DFT results

Compound & Case & Functional & Remark & Result \\
\hline
α-cristobalite SiO2(101) with a single-silanol density of 4.9 nm⁻² & band of the bend of CH bonded to two C and Hf (mixed with the C-C stretch of CH bonded to two C and Hf; the 4th highest in wavenumber of 6 such; 2 modes per cell) at the reacting site after the step O-Hf(C5H5)(NMe2)2* → O-HfH(C5H5)(NMe2)* + MeN=CH2 (earlier: HfCp(NMe2)3 binds at O-H and loses NMe2 as HNMe2), cell covering 1.6 square nanometres & DFT (PBEsol) & such values missed their lab check in r2SCAN+rVV10; the product may have lower forms & harmonic wavenumber (intensity-weighted mean) 1000 cm-1 \\
hydrogen-passivated (2×1) reconstruction of the germanium (001) surface, outside the reaction site & reaction H2Se(g) → SeH* + H* (dissociative adsorption) at the two atoms of one dimer (bare Ge and bare Ge), cell cross-section 2.56 nm² parallel to the surface & transition-state theory on HSE06-D3(BJ)//r2SCAN+rVV10 & r2SCAN+rVV10 missed its lab check on barriers & log10 of the rate constant of crossing the barrier in s⁻¹ (from the adsorbed state, 300 °C) 11.2; log10 of the rate constant of crossing the barrier in s⁻¹ (from the adsorbed state, 400 °C) 11.2; log10 of the rate constant of crossing the barrier in s⁻¹ (from the adsorbed state, 500 °C) 11.3 \\